First-principles data

HSE06 hybrid DFT run on RuLi3O4 in P2/c finished: calculated minimum direct energy gap = 2.84 eV
HSE06 hybrid DFT run on MnBr3 in R3 finished: calculated minimum direct energy gap = 0.81 eV